Computed values

With GGA-PBEsol, we obtain for the band of the Hf-O stretch of OH bonded to Hf (mixed with the motion of the slab's own bonds; one mode per cell) at the reacting site after the step O-HfBr3* + H2O → O-HfBr2(OH)* + HBr (earlier: HfBr4 binds at O-H and loses Br as HBr) on α-cristobalite SiO2(101) with a single-silanol density of 4.9 nm⁻² (A_cell = 1.6 nm²) (remark: the product may have lower forms) a mean internuclear distance r of the bonds taking part in the stretch of 1.912 Å.